Calculated properties

When MoPd7 (I4/mmm) is calculated with r2SCAN meta-GGA, the D(EF) is 0.78 per eV per atom.